DFT results

| Compound | Symmetry | Case | Functional | Result |
|---|---|---|---|---|
| rhombohedral GaLaO3 | R-3c | +2.4% biaxial strain in the (0001) plane, other dimensions held | DFT-PBE | average nearest-neighbor distance ⟨dNN⟩ 2.122 angstrom; smallest first-neighbour distance of lanthanum 2.437 angstrom; largest La–ligand distance in the first coordination shell 2.437 angstrom |
| titanium tantalum carbide TiTaC2 | R-3m | +3% biaxial strain in (0001), no Poisson relaxation | DFT-PBEsol | average nearest-neighbor distance ⟨dNN⟩ 2.228 angstrom; smallest first-neighbour distance of titanium 2.225 angstrom; largest Ti–ligand distance in the first coordination shell 2.225 angstrom |
| Hf2TiS3Se3 | - | nanosheet, both in-plane lattice constants changed by +2% | DFT-PBE | average nearest-neighbor distance ⟨dNN⟩ 2.538 angstrom; distance between the outermost atomic planes 2.929 angstrom; smallest first-neighbour distance of titanium 2.487 angstrom; largest Ti–ligand distance in the first coordination shell 2.602 angstrom |
| Li2Cu2NCl | Immm | +1.5% biaxial strain in the (010) plane, other dimensions held | DFT-PBEsol | average nearest-neighbor distance ⟨dNN⟩ 1.942 angstrom; smallest first-neighbour distance of lithium 2.001 angstrom; largest Li–ligand distance in the first coordination shell 2.027 angstrom |
| europium iron oxide Eu3FeO | Pm-3m | same cell size and shape as Eu3GaO | DFT-PBE | average nearest-neighbor distance ⟨dNN⟩ 2.681 angstrom; average Fe-site bond length (12 nearest neighbors) 3.501 angstrom |
| ordered Ga0.5In1.5O3 | R3 | same cell size and shape as ScIn3O6 | DFT-PBE | average nearest-neighbor distance ⟨dNN⟩ 2.109 angstrom; average Ga-site bond length (6 nearest neighbors) 2.090 angstrom |
| intermetallic NbMn2Al | Fm-3m | same cell size and shape as VMn2Al | DFT-PBEsol | average nearest-neighbor distance ⟨dNN⟩ 2.486 angstrom; average Nb-site bond length (8 nearest neighbors) 2.486 angstrom |
| Sc3BiO6 | R3 | +1.5% uniaxial strain along [0001], other dimensions held | DFT-PBEsol | average nearest-neighbor distance ⟨dNN⟩ 2.098 angstrom; smallest first-neighbour distance of scandium 2.043 angstrom; largest Sc–ligand distance in the first coordination shell 2.212 angstrom |
| Nb2W3C2N3 | Pm | +3% biaxial strain in (010), no Poisson relaxation | DFT (LDA) | average nearest-neighbor distance ⟨dNN⟩ 2.212 angstrom; smallest first-neighbour distance of nitrogen 2.190 angstrom; largest N–ligand distance in the first coordination shell 2.254 angstrom |
| ruthenium nickel silicide RuNiSi2 | P21 | -3.6% biaxial strain in (001), no Poisson relaxation | DFT-PBEsol | average nearest-neighbor distance ⟨dNN⟩ 2.320 angstrom; smallest first-neighbour distance of nickel 2.339 angstrom; largest Ni–ligand distance in the first coordination shell 2.779 angstrom |
| LaLuO3 | P3m1 | +4.5% shear strain between [0001] and [1-100] | DFT-PBE | average nearest-neighbor distance ⟨dNN⟩ 2.268 angstrom; smallest first-neighbour distance of oxygen 2.141 angstrom; largest O–ligand distance in the first coordination shell 3.154 angstrom |
| PtCu2Al3 | P4/mmm | +2.25% shear strain between [001] and [100] | DFT-r2SCAN | average nearest-neighbor distance ⟨dNN⟩ 2.577 angstrom; smallest first-neighbour distance of platinum 2.612 angstrom; largest Pt–ligand distance in the first coordination shell 3.102 angstrom |
| intermetallic MgAu4Sn | F-43m | same cell size and shape as MgCu4Sn | DFT-PBE | average nearest-neighbor distance ⟨dNN⟩ 2.650 angstrom; average Au-site bond length (6 nearest neighbors) 2.509 angstrom |
| GeBiInTe4 | - | nanosheet, uniaxially strained by +2.4% along a shortest lattice vector | DFT-PBE | average nearest-neighbor distance ⟨dNN⟩ 2.921 angstrom; distance between the outermost atomic planes 10.98 angstrom; smallest first-neighbour distance of germanium 2.837 angstrom; largest Ge–ligand distance in the first coordination shell 2.874 angstrom; in-plane lateral strain -0.672 % |
| intermetallic Pd2Pt3 | R-3m | same cell size and shape as Pd2Ni3 | DFT-PBE | average nearest-neighbor distance ⟨dNN⟩ 2.593 angstrom; average Pt-site bond length (12 nearest neighbors) 2.636 angstrom |
| barium yttrium bismuth oxide Ba2YBiO6 | Fm-3m | same cell size and shape as Ba2YNbO6 | DFT-PBEsol | average nearest-neighbor distance ⟨dNN⟩ 2.249 angstrom; average Bi-site bond length (6 nearest neighbors) 2.057 angstrom |